DFT results

According to HSE06@PBE, a nanosheet of ordered Sb$_{2}$S$_{1.5}$Se$_{1.5}$ has a computed band-gap energy of 1.63 eV.
At the optB88-vdW level, Y3LuS4Te2 (space group P1) (Cm order) (remark: doubtful: it includes the strain energy of another functional's geometry) shows an energy difference ΔE with respect to the C2 ordered configuration of 0.166 meV per atom.
According to PET-MAD-S 1.6 (machine-learned potential), ordered GeS$_{0.25}$Se$_{0.25}$Te$_{0.5}$ (space group R3m, #160) (R3m atomic arrangement with 30% mixed pairs) has an elastic modulus C$_{44}$ of 31.97 GPa, a maximum zone-centre vibrational frequency of the computational cell of 247.2 cm-1, an energy measured from that of the R3m ordering with an unlike-pair fraction of 20% of 0.118 meV per atom, a Poisson's ratio ν$_{H}$ in the Hill approximation of 0.209, a speed of sound (longitudinal, polycrystalline) of 3.333 km s⁻¹ and a polycrystalline transverse sound velocity of 2.020 km s⁻¹.
According to GGA-PBEsol, GaNi$_{2}$BiO$_{6}$ (space group R3, #146) has a density of states N(E) averaged over approximately E$_{F}$ ± 0.2 eV of 0.322 states/eV per atom, a spin polarization ratio near the Fermi energy of -35.99 % and a largest local magnetic moment (spin contribution) of 1.203 μB.